We ran r²SCAN on CaTi5O11 [Pnma] and found that its mass per unit volume is 3.75 g/cm³, its E_hull (compound itself excluded from the hull) is 1 meV per atom and its cohesive energy per atom is 6.70 eV per atom.

When Bi2 S2 Se1 [Pnma] is calculated with r2SCAN+rVV10, the mass per unit volume is 7.00 g/cm³, the E_hull (compound itself excluded from the hull) is 13 meV per atom and the cohesive energy per atom is 3.23 eV per atom.

We ran HSE06 on Y16SiC7S8 [P-1] and found that its mass per unit volume is 4.77 g/cm³ and its E_hull (compound itself excluded from the hull) is 40 meV per atom.

When As3 Sn2 Zn1 [Cc] is calculated with r²SCAN, the mass per unit volume is 5.34 g/cm³, the E_hull (compound itself excluded from the hull) is 103 meV per atom, the cohesive energy per atom is 2.86 eV per atom and the electronic density of states at the Fermi level N(E_F) is 0.36 per eV per atom.